DFT results

Ba₃Au₂Zn₄ (C2/m, No. 12) by r2SCAN → width of hyperbolic range 0.00 eV, mean interband ε2 from 800 to 2500 nm 32
Ca₂LaBi₅ (I4/mmm, No. 139) by r2SCAN+rVV10 → width of hyperbolic range 0.00 eV, mean interband ε2 from 800 to 2500 nm 28
Ba₃Ag₄Sn₂ (C2/m, No. 12) by r2SCAN → width of hyperbolic range 0.35 eV, mean interband ε2 from 800 to 2500 nm 28
ZnGaAl2 (P4/mmm) by r2SCAN → width of hyperbolic range 0.00 eV, mean interband ε2 from 800 to 2500 nm 37
Y₃CoGe₇ (Amm2, No. 38) by r2SCAN → width of hyperbolic range 0.00 eV, mean interband ε2 from 800 to 2500 nm 43
Sc4SnN3 (P63/mmc) by r2SCAN → width of hyperbolic range 0.00 eV, mean interband ε2 from 800 to 2500 nm 27
Mg2Ni3Ge2 (Pmma) by r2SCAN → width of hyperbolic range 0.00 eV, mean interband ε2 from 800 to 2500 nm 34
ordered Ca₂Mg₀.₅Zn₀.₅ (P4/mmm, No. 123) by r2SCAN → width of hyperbolic range 0.00 eV, mean interband ε2 from 800 to 2500 nm 23